Crystal  Case  Method  Remark  Result
amorphous oxide of In and Ga in the atomic ratio 1:5  In atom (bonded to 5 O; to 6 O without the defect; 3.52 Å from the defect) at an O vacancy holding one H (charge -1; as H on metal; the missing O was bonded to 3 Ga; nearest metals Ga at 2.0 Å, Ga at 2.2 Å, Ga at 2.2 Å, Ga at 3.4 Å and In at 3.5 Å)  DFT (r2SCAN)  such values missed their lab check, which had only other elements; a learned potential made the glass; it may ionize in a larger cell; metals trap two of the electrons, and in HSE06 such forms are almost never as stable as charge +1  ¹¹⁵In quadrupolar coupling constant C_Q 179 MHz; quadrupolar asymmetry parameter ηQ 0.76
amorphous-phase In2O3  In atom (bonded to 5 O; 3.64 Å from the defect) at interstitial H (charge -1; as a hydroxyl; nearest metals In at 2.5 Å, In at 2.6 Å, In at 2.7 Å, In at 2.8 Å and In at 2.9 Å)  HSE06 on r2SCAN geometries  such values missed their lab check, which had only other elements; a learned potential made the glass; it may ionize in a larger cell; metals trap two of the electrons, and in HSE06 such forms are almost never as stable as charge +1; includes a lasting rearrangement of the glass; the sign means little, as η is near 1  ¹¹⁵In quadrupolar coupling constant C_Q -200 MHz
amorphous oxide of In and Ga in the atomic ratio 1:2  In atom (bonded to 5 O; 2.54 Å from the defect) at interstitial H (charge -1; as a hydroxyl; nearest metals In at 2.5 Å, In at 2.5 Å, In at 2.5 Å, Ga at 2.9 Å and Ga at 3.1 Å)  LAK on r2SCAN geometries  such values missed their lab check, which had only other elements; a learned potential made the glass; metals trap two of the electrons, and in HSE06 such forms are almost never as stable as charge +1; includes a lasting rearrangement of the glass  ¹¹⁵In quadrupolar coupling constant C_Q 184 MHz
amorphous oxide of In and Ga in the atomic ratio 1:1  In atom (bonded to 4 O and 1 H; to 5 O without the defect; 2.22 Å from the defect) at an O vacancy holding two H (charge +2; as one H on metal and a hydroxyl; the missing O was bonded to 2 In and 2 Ga; nearest metals Ga at 2.0 Å, In at 2.3 Å, Ga at 2.3 Å, In at 3.0 Å and In at 3.3 Å)  HSE06 on r2SCAN geometries  such values missed their lab check, which had only other elements; a learned potential made the glass; the sign means little, as η is near 1  ¹¹⁵In quadrupolar coupling constant C_Q 267 MHz
amorphous oxide with a metal composition of In:Ga:Zn = 3:1:1  In atom (bonded to 5 O at 2.09 to 2.23 Å), pristine, quenched model 5  LAK on r2SCAN geometries  such values missed their lab check, which had only other elements; a learned potential made the glass  ¹¹⁵In quadrupolar coupling constant C_Q -211 MHz
amorphous oxide of In and Zn in the atomic ratio 1:2  In atom (bonded to 5 O; to 6 O without the defect; 3.86 Å from the defect) at interstitial H (charge -1; as a hydroxyl; nearest metals Zn at 2.4 Å, Zn at 2.5 Å, In at 2.9 Å, Zn at 3.0 Å and In at 3.1 Å)  DFT (r2SCAN)  such values missed their lab check, which had only other elements; a learned potential made the glass; it may ionize in a larger cell; metals trap two of the electrons, and in HSE06 such forms are almost never as stable as charge +1; includes a lasting rearrangement of the glass  ¹¹⁵In quadrupolar coupling constant C_Q 159 MHz; quadrupolar asymmetry parameter ηQ 0.56
amorphous oxide of In and Zn in the atomic ratio 5:1  In atom (bonded to 6 O at 2.11 to 2.38 Å), pristine, quenched model 7  LAK on r2SCAN geometries  such values missed their lab check, which had only other elements; a learned potential made the glass  ¹¹⁵In quadrupolar coupling constant C_Q -216 MHz
amorphous oxide with a metal composition of In:Ga:Zn = 5:1:6  In atom (bonded to 5 O; 3.59 Å from the defect) at an O vacancy with one H 2.7 Å away (charge -1; as H on metal; the missing O was bonded to 1 In and 3 Zn; the metals nearest to the vacant site are Zn at 1.6 Å, Zn at 1.8 Å, In at 2.0 Å, Zn at 2.2 Å and Zn at 3.1 Å)  HSE06 on r2SCAN geometries  such values missed their lab check, which had only other elements; a learned potential made the glass; it may ionize in a larger cell; metals trap two of the electrons, and in HSE06 such forms are almost never as stable as charge +1  ¹¹⁵In quadrupolar coupling constant C_Q -220 MHz